DFT results

According to PBEsol+DMFT, Co2FeAl in Fm-3m (-1.5% uniaxial strain along [111]) has a long-time d-shell moment in the paramagnet (maximum over sites) of 2.556 μ_B and a largest instantaneous d-electron local moment of 2.771 μ_B.